First-principles data

RPBE on r2SCAN+rVV10 geometries gives a ferroelectric o-phase (Pca21) Hf0.5Zr0.5O2 (001) layer between two grounded W (110) contacts (8 cation planes thick, ordered alloy, bcc W strained to fit the film, abrupt single-domain model, polarization counted from cubic fluorite, with Sc in place of all the outermost cations and 1/2 O removed for each outermost cation at its top interface) (remark: not checked against measurements; such voltages were far off in lab checks, mostly with the wrong sign) a Vbi at D = 0 (top electron barrier minus bottom) of -0.10 V.
RPBE on r2SCAN+rVV10 geometries predicts that a ferroelectric o-phase (Pca21) Hf0.5Zr0.5O2 (001) layer between two grounded Mo (110) contacts (8 cation planes thick, ordered alloy, bcc Mo strained to fit the film, abrupt single-domain model, polarization counted from cubic fluorite, with Mo in place of all the outermost cations and 1 O added for each outermost cation at its top interface) (remark: not checked against measurements; sensitive to spin; such voltages were far off in lab checks, mostly with the wrong sign) has a Vbi at D = 0 (top electron barrier minus bottom) of 0.98 V.